We ran r²SCAN+U on monoclinic Li4Co3Fe(PO4)4 in Pm, No. 6 and found that its free path beyond which half of the heat is carried at 300 K by the Boltzmann equation in r2SCAN+U is 12.0 nm and its share of the heat-carrying phonons' scattering that is by four-phonon collisions at 300 K by the Boltzmann equation in r2SCAN+U is 8.4 %.

When trigonal MgNi2F6 in P-31m, No. 162 is calculated with r²SCAN+U, the free path beyond which half of the heat is carried at 300 K by the Boltzmann equation in r2SCAN+U is 23.1 nm and the share of the heat-carrying phonons' scattering that is by four-phonon collisions at 300 K by the Boltzmann equation in r2SCAN+U is 6.0 %.

When cubic CaMo2O4 in Fd-3m, No. 227 is calculated with r²SCAN+U, the free path beyond which half of the heat is carried at 300 K by the Boltzmann equation in r2SCAN+U is 61.2 nm, the share of the heat-carrying phonons' scattering that is by four-phonon collisions at 300 K by the Boltzmann equation in r2SCAN+U is 12.7 % and the rise in the lattice thermal conductivity in r2SCAN+U at 300 K with one isotope of each element is 3.2 %.

We ran r²SCAN+U on CuCr2O4 in I41/amd and found that its free path beyond which half of the heat is carried at 300 K by the Boltzmann equation in r2SCAN+U is 23.5 nm and its share of the heat-carrying phonons' scattering that is by four-phonon collisions at 300 K by the Boltzmann equation in r2SCAN+U is 8.5 %.

We ran r²SCAN+U on NiV2O6 in P-1 and found that its free path beyond which half of the heat is carried at 300 K by the Boltzmann equation in r2SCAN+U is 32.3 nm and its share of the heat-carrying phonons' scattering that is by four-phonon collisions at 300 K by the Boltzmann equation in r2SCAN+U is 6.0 %.

When triclinic Sr2Co(SeO3)3 in P-1, No. 2 is calculated with r²SCAN+U, the free path beyond which half of the heat is carried at 300 K by the Boltzmann equation in r2SCAN+U is 17.8 nm and the share of the heat-carrying phonons' scattering that is by four-phonon collisions at 300 K by the Boltzmann equation in r2SCAN+U is 14.9 %.

We ran r²SCAN+U on monoclinic ZrVO4 in P2/c, No. 13 and found that its free path beyond which half of the heat is carried at 300 K by the Boltzmann equation in r2SCAN+U is 25.5 nm and its share of the heat-carrying phonons' scattering that is by four-phonon collisions at 300 K by the Boltzmann equation in r2SCAN+U is 3.9 %.

When Y3VO6 in R-3 is calculated with r²SCAN+U, the free path beyond which half of the heat is carried at 300 K by the Boltzmann equation in r2SCAN+U is 24.3 nm and the share of the heat-carrying phonons' scattering that is by four-phonon collisions in r2SCAN+U at 300 K is 2.62 %.

We ran r²SCAN+U on rhombohedral CuFeO3 in R-3, No. 148 and found that its free path beyond which half of the heat is carried at 300 K by the Boltzmann equation in r2SCAN+U is 56.3 nm and its share of the heat-carrying phonons' scattering that is by four-phonon collisions at 300 K by the Boltzmann equation in r2SCAN+U is 4.0 %.

When PdVO3 in P-1 is calculated with r²SCAN+U, the free path beyond which half of the heat is carried at 300 K by the Boltzmann equation in r2SCAN+U is 62.8 nm and the share of the heat-carrying phonons' scattering that is by four-phonon collisions at 300 K by the Boltzmann equation in r2SCAN+U is 5.3 %.

When rhodochrosite (MnCO3) in R-3c is calculated with r²SCAN+U, the free path beyond which half of the heat is carried at 300 K by the Boltzmann equation in r2SCAN+U is 14.7 nm and the share of the heat-carrying phonons' scattering that is by four-phonon collisions at 300 K by the Boltzmann equation in r2SCAN+U is 9.9 %.

When triclinic Cu7V6O19 in P-1, No. 2 is calculated with r²SCAN+U, the free path beyond which half of the heat is carried at 300 K by the Boltzmann equation in r2SCAN+U is 31.0 nm, the share of the heat-carrying phonons' scattering that is by four-phonon collisions at 300 K by the Boltzmann equation in r2SCAN+U is 12.9 % and the rise in the lattice thermal conductivity in r2SCAN+U at 300 K with one isotope of each element is 0.13 %.